Calculated properties

the reaction cyclo[C(CH3)CH2CH2CHCH]* → MeCpH* + H* on Ir(211), MeCpH: 1-methylcyclopentadiene; r2SCAN+rVV10//rev-vdW-DF2 (remark: not checked against measurements); reaction energy with each species adsorbed separately: -0.96 eV
O_i in a-In-Ga-Zn-O (In:Ga:Zn = 5:1:6), at a site where it rests at charge 0 as a peroxide ion, with O bonded to In at 2.17 Å, Zn at 2.21 Å, In at 2.55 Å, and O bonded to In at 2.13 Å, In at 2.38 Å, In at 2.41 Å, Fermi level at the conduction band minimum, against ½O2; r²SCAN (remark: a learned potential made the glass; not checked against measurements, and a related check on crystals missed; a single hole may be bound too weakly; one site in one model); E_form, charge state -1: -0.11 eV
α-cristobalite SiO2(101) with 4.9 single silanols per nm², reaction O-Co(C5H5)* + H2O → O-Co(OH)* + CpH (co-reactant's ligand exchange; following O-H* + CoCp2 → O-Co(C5H5)* + CpH; the grafted Co is bonded to one O and one OH of the surface), 1.63 nm² cell; ωB97M-V//r2SCAN+rVV10 (remark: not checked against measurements; its electronic state is in doubt; the reference surface isn't in its lowest form; the reference surface relaxed to a lower form); adsorption energy before reaction (negative if bound): -0.57 eV
beta-silicon nitride, nitrogen-site vacancy neighboring a magnesium dopant on a silicon site (V_N–Mg_Si), at the N site with 3 Si neighbors (average distance 1.73 Å), spin moment 0 μB in the +1 charge state and 1 μB in the 0 charge state; r²SCAN (remark: one charge is never the lowest (negative U)); configuration coordinate displacement ΔQ for the +1/0 transition: 3.88 amu^½ Å; max. atomic displacement, +1/0: 0.49 Å